First-principles data

With PET-OMat-S (machine-learned potential), we obtain for ScAu2 (I4/mmm) (remark: without LO-TO splitting) a top zone-centre optical mode of 207 cm^-1. Calculations on zinc-blende SnGe with r²SCAN (remark: doubtful) yield a near-Fermi-level density of states (DOS, window half-width ≈ 0.2 eV) of 0.013 states/eV per atom.